According to HSE06 hybrid DFT, the neutral sulfur vacancy (site 5 of 8) in triclinic CaSb2S4 (space group #1) (28-atom host supercell, chemical potentials taken from the elemental phases) (remark: doubtful: it includes the strain energy of another functional's geometry) has a formation enthalpy of 0.71 eV.

According to HSE12, iron incorporated on the manganese sublattice in monoclinic Mg5MnS6 (space group #12) (site fraction 1/4) has a computed max. energy gap near EF of 3.463 eV, a computed electronic gap between occupied and empty levels of 3.463 eV, a M_tot per cell of 19 Bohr magnetons and a largest single-site spin moment (m_max) of 4.598 Bohr magnetons.